formula; system; method; remark; transition-state energy relative to that on the clean surface, both referenced to the gas phase [eV]
loss of one N atom from adsorbed N₂O to the Mo(110) surface, leaving NO* and N*, at a CH₂CHCH₂ precoverage of 2.7 per nm²; lateral cell area: 1.12 nm²; RPBE//rev-vdW-DF2; the clean surface's value is doubtful; -0.10
reaction Ru(C6H6)(tmm)* → Ru(cyclo[CCHCHCHCHCH])(tmm)* + H* on Ru(0001) precovered with 7.5 CO per nm²; 1.59 nm² cell, tmm: trimethylenemethane; RPBE//rev-vdW-DF2; -; 1.01